Calculations on the O(N)-O(N) associate in AlN (charge -1, spin 1/2, about C1 symmetry, nucleus: Al with 4 N at 1.85 to 1.90 Å, 5.32 Å from the atom with the most spin) with DFT-HSE06 (remark: this charge is never the stable one; the isotropic part lacks core polarization) yield a ²⁷Al isotropic hyperfine coupling constant of 28.3 MHz and a b(²⁷Al) = (A∥ − A_iso)/2 of 1.38 MHz.

With r2SCAN on HSE06 geometries, we obtain for the V(Al)-N(O) associate in θ-Al2O3 [C2/m, no. 12] (charge -3, spin 1/2, on the Al site with 4 O at a mean 1.77 Å and the O site with 3 Al at a mean 1.83 Å, about Cs symmetry, nucleus: Al with 4 O at 1.76 to 1.83 Å, 2.47 Å from the atom with the most spin, mean of 2 alike) (remark: the isotropic part lacks core polarization) a ²⁷Al isotropic hyperfine coupling constant of -5.23 MHz and a b(²⁷Al) = (A∥ − A_iso)/2 of 0.61 MHz.